First-principles data

Within r²SCAN ΔSCF on r²SCAN+rVV10 geometries, a C atom (in C2H6N; bonded to 3 H and N; C-N 1.45 Å) of the adsorbed product of the step Hf(NMe2)3* → Hf(NMe2)2* + NMe2* (earlier: Hf(NMe2)4 dissociates at its bond to NMe2) on bare TiN(100) (coverage 0.86 per nm²) (remark: its lab check passed, but had no case like this; the program warned about the relaxation's electronic state; the product may have lower forms; the hole is probably overscreened in this small cell) is found to have a core-level C 1s binding energy (from the Fermi level, calibrated to one measured line) of 285.33 eV.

Within DD-PBE0 on HSE06 geometries, the fluorine-phosphorus pair (F_{N}–P_{N}) in wurtzite GaN (P6_3mc) (charge state +1, total spin 1/2, approximate point group C1) (remark: this charge is never the stable one) is found to have a net spin on all the F atoms of 0.11 electrons, a net spin on all the Ga atoms of 0.54 electrons, a net spin on all the N atoms of 0.33 electrons and a net spin on all the P atoms of 0.03 electrons.

an isolated slab of 6 cation layers cleaved from bulk rutile GeO2 (P42/mnm) along the (110) plane (2×1 cell, bare, 2 La on Ge sites and 1 O vacancy per 36 Å² cell, dopants in the outermost cation layer) was studied in r²SCAN+rVV10 (remark: not checked against measurements), where its mean change on doping in the bond vectors of cation layer 1 (counted from the face near the dopants) equals 1.39 Å, its mean change on doping in the bond vectors of cation layer 2 (counted from the face near the dopants) equals 0.10 Å, its mean change on doping in the bond vectors of cation layer 3 (counted from the face near the dopants) equals 0.03 Å, its mean change on doping in the bond vectors of cation layer 4 (counted from the face near the dopants) equals 0.01 Å, its mean change on doping in the bond vectors of cation layer 5 (counted from the face near the dopants) equals 0.01 Å and its mean change on doping in the bond vectors of cation layer 6 (counted from the face near the dopants) equals 0.00 Å.

A tantalum dopant on an aluminum site (Ta_{Al}) in wurtzite AlN (charge 0, spin 1, about C3v symmetry, nucleus: Ta with 5 N at 2.04 to 2.65 Å, part of the defect and with the most spin) was studied in hybrid DFT (HSE06), where its net spin on the atom (in its Voronoi cell) equals 1.296 electrons, its net s spin on the atom (in its PAW sphere) equals 0.181 electrons, its net p spin on the atom (in its PAW sphere) equals -0.001 electrons, its net d spin on the atom (in its PAW sphere) equals 1.185 electrons and its net f spin on the atom (in its PAW sphere) equals 0.002 electrons.